Simulation summary

Task: estimate the M05 result for tetragonal ScAsS$_{4}$ in I-4, tetragonal.
Answer: calculated band gap 3.2 eV

Q: What does DFT (LDA) give for YZn4In in Cmmm?
A: The density of states within about 0.4 eV of the Fermi level is 0.381 states/eV per atom.

Q: What does hybrid DFT (HSE06) give for a neutral silicon vacancy defect (5-fold site) in orthorhombic La$_{2}$Pt$_{4}$CuSi$_{3}$ in C222, orthorhombic (periodic cell with 40 atoms)?
A: The density of states within about 0.4 eV of the Fermi level is 0.398 states/eV per atom.

Q: What does DFT-PBEsol give for the (101) surface of tetragonal U$_{2}$N$_{2}$Te in I4/mmm, tetragonal (3.7 Å thick film)?
A: The work function is 2.5 eV.

Task: estimate the DFT (r2SCAN) result for Zr substituting for Sc (site 3 of 4) in Sc5In3N8 in P2/m (1 in 10).
Answer: lattice constant a 6.428 Å, lattice constant b 3.242 Å, lattice constant c 9.141 Å, mean distance from the doped site to its 6 nearest neighbours 2.240 Å and change in volume per atom 0.500 %

Q: What does hybrid DFT (HSE06) give for monoclinic HfTi$_{7}$Zn$_{4}$N$_{4}$ in C2/m, monoclinic (two solute atoms near each other)?
A: The density of states within about 0.4 eV of the Fermi level is 0.341 states/eV per atom.

Q: What does HLE16 give for the (100) surface of CsPb2Cl5 in Immm (10.8 Å film)?
A: The electron affinity is 3.5 eV.

Q: What does DFT (r2SCAN) give for aluminum substituting for nickel in tetragonal Ru$_{2}$NiB$_{2}$ in P4/mbm, tetragonal (on 1 of 8 sublattice sites)?
A: The density of states within about 0.4 eV of the Fermi level is 0.620 states/eV per atom.

Q: What does DFT (r2SCAN) give for trigonal RaGaAs in P3m1, trigonal?
A: The calculated widest gap near the Fermi level is 0.220 eV and the calculated gap between filled and empty levels is 0.220 eV.

Q: What does DFT-PBEsol give for the (11-20) surface of FeCo7 in P-6m2 (6.1 Å film)?
A: The work function is 4.5 eV.

Q: What does HISS+SOC give for the point defect Cl_Br (next to 3 Na and 3 Sn) in a sheet of NaSnBr3 (1 in 12)?
A: The ionization potential is 7.0 eV.

Q: What does DFT-PBEsol give for the (110) surface of orthorhombic MgCoAs in Pnma, orthorhombic (8.4 Å thick film)?
A: The work function is 4.1 eV.